DFT results

| crystal | symmetry | case | theory | result |
|---|---|---|---|---|
| SrCO3 | P21/m | (010) surface, 7.6 Å film | DFT-PBEsol | electron affinity (EA) 1.86 eV |
| orthorhombic ordered Ca2Si0.5Ge0.5O4 | Cmmm, no. 65 | - | hybrid DFT (HSE06) | mean bond length at the Ge site for 6-fold coordination 1.874 angstrom |
| cubic Mg-Y-Sc-Al compound MgYScAl | F-43m, no. 216 | - | DFT (LDA) | DOS within ~0.2 eV of EF 0.671 states/eV per atom; mean Fermi velocity ⟨vF⟩ 3.043 10⁵ m/s |
| AuCu3 | I4/mmm | - | BEEF-vdW | DOS within ~0.4 eV of EF 0.291 states/eV per atom |
| LaAuSi | P63mc | neutral La vacancy, 24-atom cell | hybrid DFT (HSE06) | DOS within ~0.4 eV of EF 0.434 states/eV per atom |
| tetragonal BZrN2Cl (100) surface | I-4m2, no. 119 | 7.8 Å thin film | HSE06@PBE | calculated minimum direct band gap 3.977 eV |
| monoclinic ordered Sc3Hf0.5Zr0.5O6 | Pm, no. 6 | - | MACE-MPA-0 (machine-learned potential) | atomic volume 11.2 Å3/atom |
| trigonal TiPt4S3Se7 | P3m1, no. 156 | I(S) center (site 1 of 3), 1 in every 9 substituted | DFT (r2SCAN) | DOS within ~0.4 eV of EF 0.264 states/eV per atom |
| WVO4 | I41md | N substituting for O (next to 2 V and 1 W), 12.5% N | hybrid DFT (HSE06) | DOS within ~0.4 eV of EF 0.221 states/eV per atom |
| Sr2MgPd4Sb3 | P-4m2 | neutral Sb vacancy (5-fold site), 30-atom cell | hybrid DFT (HSE06) | DOS within ~0.4 eV of EF 0.324 states/eV per atom |
| orthorhombic CdSnAsSb | I212121, no. 24 | Cd(Sb) (q = 0) center, 32-atom cell, μi = μi(pure element) | DFT (r2SCAN) | energy of formation 1.18 eV |
| tetragonal Sc-In-Al compound Sc5In2Al (100) surface | I4/mmm, no. 139 | 4.5 Å thin film | HISS | calculated bandgap 0.00 eV |